{"formula": "Y2TeSeF2", "sg": "C2/m", "xc": "hybrid DFT (HSE06)", "remark": "doubtful: it includes the strain energy of another functional's geometry", "ΔH_mix relative to YSeF (R-3m) and YTeF (R-3m) [meV per atom]": 10.00}